1. self-adatom on Ir(111) precovered with 3.9 N atoms nm⁻², slab area 1.03 × 10⁻¹⁴ cm² per cell: rev-vdW-DF2 net charge of the adsorbed species by Bader analysis 0.34 e, ΔWF on adsorption -0.42 eV, highest harmonic wavenumber of the adsorbate 203 cm-1
2. the reaction Ru(Me-amd)2(CO)2* → Ru(CH3NC(CH3)NCH2)(Me-amd)(CO)2* + H* on Ru(0001) precovered with 23.9 B per nm², 1.59 nm² cell, Me-amd: N,N'-dimethylacetamidinate: harmonic transition-state theory on r2SCAN+rVV10//rev-vdW-DF2 (remark: the same calculation in rev-vdW-DF2 missed its lab check on clean surfaces' barriers; the saddle has no imaginary mode on a rigid slab; the surface itself rearranges; the search may have missed a lower arrangement of the layer; may be too fast, as any rise to the separated fragments isn't counted) log10 of the reactive sticking probability at 300 °C 0.0
3. monoclinic ZrO2 [P21/c], interstitial Hf, in the lowest form on its migration path: HSE06 (remark: a rival form or path lies close; not checked against measurements) lowest principal value of the force dipole tensor at defect charge q = +2, Fermi level at the top of the valence band (positive when it dilates the crystal) 10.1 eV, middle eigenvalue of the elastic dipole tensor, charge state +2, EF at the valence band maximum (positive for lattice expansion) 23.5 eV, highest elastic dipole principal value for the defect with charge +2, Fermi level at the top of the valence band (expansion positive) 25.5 eV
4. short-circuited RhAl/KNbO3/RhAl (001) heterostructure with Rh-terminated RhAl and with KNbO3 in the tetragonal P4mm phase, 16 cation planes thick, ending in NbO2 below and KO above, CsCl-type RhAl strained to fit the film, abrupt single-domain model, polarized toward the top interface, reached by spontaneous reversal from the opposite polarity: r2SCAN+rVV10 (remark: not checked against measurements) bulk value of the average out-of-plane cation–anion polar shift 0.14 angstrom
5. bare Co(0001), surface Co atom (bonded to 9 Co, and to S of the adsorbate; 0.1 Å above the adsorbate-free surface's top heavy atom; one of 2 alike) beside intact adsorbed H2S, coverage 1.19 per nm²: RPBE ΔSCF on r2SCAN+rVV10 geometries (remark: at best metastable, as a reacted form is lower; about the mean of a spin-split line) Co 2p3/2 CLS relative to the substrate component -0.12 eV
6. homogeneous gas-phase silylation step NiCl2 + SiH2Cl2 → Ni(SiHCl2)Cl + HCl: ωB97X-D3(BJ) distance between the Ni and Cl atoms of the reacting bond in the first reactant 2.07 angstrom, MBO of the reacting Ni–Cl bond in reactant 1 1.15, Hirshfeld charge of Ni in the first reactant 0.41 e, H–Si bond length (reacting bond, second reactant) 1.47 angstrom, H–Si Mayer bond order in the second reactant (reacting bond) 0.94
7. Zr in place of one Al atom 4.2 Å below the Al/Ni-terminated NiAl(110) surface: BEEF-vdW on rescaled rev-vdW-DF2 geometries (remark: the same calculation in rev-vdW-DF2 missed its lab check on pure metals) Zr_Al defect formation energy with chemical potentials from solid Zr and solid Al 1.06 eV
8. hexagonal vanadium disilicide [P6222], oxygen trapped by the vanadium vacancy, O in 3-fold Si coordination: r2SCAN minimum O-Si distance 1.74 angstrom, distance from O to the nearest ideal V lattice site (vacant) 1.24 angstrom
9. W-site V in amorphous W2C, averaged over sites: RPBE on r2SCAN geometries (remark: not checked against measurements; a learned potential made the glass; sites were chosen for an easy hop of the host's atom) impurity–vacancy binding energy with a neighboring V_W (positive values mean attraction) -0.12 eV, migration energy for exchange with a neighbouring W vacancy 0.65 eV, activation energy offset from tungsten self-diffusion by vacancy hopping (migration energy difference minus vacancy binding energy) -0.04 eV
10. gas-phase protolysis Pt(MeCp)(CH3)3 + PH3 → Pt(CH3)3(PH2) + MeCpH, MeCpH: 1-methylcyclopentadiene: ωB97X-D3(BJ) distance between the Pt and C atoms of the reacting bond in the first reactant 2.31 angstrom, MBO of the reacting Pt–C bond in reactant 1 1.36, Hirshfeld charge of Pt in the first reactant 0.49 e, H–P bond length (reacting bond, second reactant) 1.42 angstrom, H–P Mayer bond order in the second reactant (reacting bond) 0.98
11. tetragonal vanadium trialuminide(101) slab [I4/mmm], D022 structure, 17.0 Å slab, with a stepped cut in a cell of 4.89 × 7.21 Å at 74°, for the outermost Al atom: r2SCAN (remark: r2SCAN probably overstates the clean faces' magnetism) net Bader charge -0.21 e, minimum Al-V distance 2.642 angstrom, atomic moment μat 0.03 Bohr magnetons
12. gaseous SbH2(NMe2), name: (dimethylamido)dihydridoantimony: binary-encounter-Bethe (BEB) theory on G0W0 levels//ωB97X-D3(BJ) (remark: not checked against measurements) Maxwellian electron-impact ionization rate coefficient at Te = 2 eV 5.8e-16 m³/s, Maxwellian electron-impact ionization rate coefficient at Te = 3 eV 4e-15 m³/s, Maxwellian electron-impact ionization rate coefficient at Te = 5 eV 2.3e-14 m³/s, Maxwellian electron-impact ionization rate coefficient at Te = 10 eV 1.1e-13 m³/s
13. Pt at an W site in a-W50Si20N30, averaged over sites: PBEsol on r2SCAN geometries (remark: not checked against measurements; a learned potential made the glass) energy of substitution with Pt and W chemical potentials taken from the bulk elements 0.59 eV
14. Ag at an Ta site in a-Ta4N5, averaged over sites: PBEsol on r2SCAN geometries (remark: not checked against measurements; a learned potential made the glass; some hops differ from the host atom's; only 2 sites gave a value; sites were chosen for an easy hop of the host's atom) impurity–vacancy binding energy with a neighboring V_Ta (positive values mean attraction) -0.69 eV
15. molybdenite (molybdenum disulfide) [P63/mmc], interstitial hydrogen paired with a molybdenum-site vacancy, 2H polytype, at the measured lattice, charge -3, Cs symmetry, local vibrational mode: the highest of 3, mainly a stretch of S-H: r2SCAN (remark: the structure may be metastable in r2SCAN) fraction of the mode's kinetic energy localized on the defect's H atom 0.97, modal KE fraction (S neighbour, 1.35 Å from defect H) 0.03, vibration angle of the defect's H atom with respect to the c-axis 42 degrees
16. amorphous In-Ga-O with In:Ga = 1:1, O atom (bonded to 2 In and 1 Ga; 2.83 Å from the defect) at an O vacancy holding one H (charge -1; as H on metal; the missing O was bonded to 1 In and 2 Ga; nearest metals Ga at 1.7 Å, In at 2.0 Å, Ga at 3.0 Å, Ga at 3.5 Å and Ga at 3.5 Å): LAK on r2SCAN geometries (remark: such values missed their lab check; a learned potential made the glass; it may ionize in a larger cell; metals trap two of the electrons, and in HSE06 such forms are almost never as stable as charge +1; includes a lasting rearrangement of the glass) ¹⁷O C_Q 5.42 MHz
17. a Si dangling bond (backed by three C) near the interface of nitrided SiO2 on the polar faces of 4H-SiC, 0.7 Å into the 4H-SiC from interface 1, the Si face, (0001), of 4H-SiC against nitrided SiO2, total charge 0, reaction: Si• + HCl → Si-Cl + H: LC-ωPBE + transition-state theory with a kT/h prefactor (remark: one path at one site in one model; not checked against measurements) base-10 logarithm of the zero-point-corrected forward rate in s⁻¹ at 125 °C 10.3, base-10 logarithm of the zero-point-corrected forward rate in s⁻¹ at 400 °C 11.6, log10(k_rev/s⁻¹) with zero-point energy correction at 125 °C 0.3, log10(k_rev/s⁻¹) with zero-point energy correction at 400 °C 5.7
18. In cluster with 3 atoms on Ag(111), best structure from the search, no reaction with the substrate: PBEsol (remark: the same calculation in r2SCAN+rVV10 missed its lab check) energy per atom to break the cluster up completely into isolated adatoms on the surface 0.18 eV, dissociation energy for loss of one atom as an isolated adatom 0.33 eV, mean adsorption energy per atom relative to free atoms (positive = exothermic) 2.69 eV
19. process HF + In(NH2)2(NH3)(NHIn(NH2)2(NH3)) → InF(NH2)2(NH3) + In(NH2)3(NH3) in the aqueous phase, purely implicit solvation in pure water, undissociated molecules at 1 M: PBE0-D3(BJ)/SMD//B3LYP-D4 (remark: checked against only a few measurements; the continuum hydrates HF too weakly) Gibbs free energy of reaction at 25 °C -68.1 kJ mol⁻¹
20. amorphous InGaZnO4 (cooled at 3 K/ps), O atom (bonded to 3 In and 1 Ga; to 2 In and 1 Ga without the defect; 2.48 Å from the defect) at an O vacancy with one H 2.2 Å away (charge -1; as H on metal; the missing O was bonded to 2 Ga and 1 Zn; the metals nearest to the vacant site are Ga at 1.6 Å, Ga at 1.6 Å, Zn at 2.1 Å, Ga at 3.2 Å and Zn at 3.4 Å): r2SCAN (remark: such values missed their lab check; a learned potential made the glass; metals trap two of the electrons, and in HSE06 such forms are almost never as stable as charge +1) ¹⁷O C_Q 3.96 MHz, EFG tensor asymmetry 0.60
21. amorphous multicomponent oxide with In, Ga and Zn cations in a mole ratio of 1:4:1, O atom (bonded to 1 In and 2 Ga at 1.83 to 2.23 Å), defect-free, melt-quenched sample 8: LAK on r2SCAN geometries (remark: such values missed their lab check; a learned potential made the glass) ¹⁷O C_Q 5.20 MHz
22. amorphous multicomponent oxide with In, Ga and Zn cations in a mole ratio of 3:1:1, O atom (bonded to 3 In and 1 Zn; 2.70 Å from the defect) at an O vacancy holding one H (charge -1; as H on metal; the missing O was bonded to 2 In, 1 Ga and 1 Zn; nearest metals Zn at 2.0 Å, Ga at 2.1 Å, In at 2.3 Å, In at 2.5 Å and In at 3.2 Å): LAK on r2SCAN geometries (remark: such values missed their lab check; a learned potential made the glass; it may ionize in a larger cell; metals trap two of the electrons, and in HSE06 such forms are almost never as stable as charge +1) ¹⁷O C_Q -2.43 MHz
23. monoclinic HfO2 [P21/c], Sr on Hf's site next to a vacancy of O, charge +1, spin 1/2, on the O site with 3 Hf at a mean 2.08 Å, about C1 symmetry, nucleus: O with 3 Hf at 2.05 to 2.19 Å, 2.38 Å from the atom with the most spin: HSE06 (remark: this charge is never the stable one) ¹⁷O isotropic hyperfine coupling constant -37.8 MHz, uniaxial hyperfine constant b of the oxygen-17 nucleus (A∥ = a + 2b) -38.2 MHz, ¹⁷O nuclear quadrupole coupling e²Qq/h -3.60 MHz, asymmetry parameter of the electric-field-gradient (EFG) tensor 0.36, ∫(ρ↑ − ρ↓) dV over the atom's Voronoi cell 0.230 electrons, spin-up minus spin-down s occupation in the atom's PAW sphere 0.006 electrons
24. otherwise clean GaP(110), reaction SiH3* → SiH2* + H* (decomposition of an adsorbed fragment; the group's H moves to a surface Ga atom that is two bonds from its site, and its Si atom bonds to a surface P atom that is three or more bonds from its site) at two bonded surface atoms (Ga-SiH3 and P-H), 1.25 nm² cell: HSE06-D3(BJ)//r2SCAN+rVV10 (remark: its k-points omit Γ, so the gap may be too wide) calculated E_LUMO − E_HOMO of the thin slab before the step (surface states counted) 2.39 eV, E_HOMO − E_vac of the slab before the reaction step -6.05 eV, slab LUMO energy relative to vacuum before the reaction step -3.65 eV, calculated thin-slab band gap including surface states at the transition state 2.33 eV, calculated HOMO–LUMO gap of the thin slab with adsorbed reaction products (including surface states) 2.37 eV